| crystal | symmetry | functional | crystallographic density D_x [g/cm3] | energy above the lowest-energy combination of other phases [meV atom⁻¹] | cohesion energy [eV atom⁻¹] | D(E_F) [per eV per atom] |
|---|---|---|---|---|---|---|
| Rh2Sb | Pnma | PBE | 11.04 | -10 | 5.04 | 0.66 |
| BaCdSi | P-6m2, hexagonal | r²SCAN | 5.13 | 19 | 3.01 | 0.27 |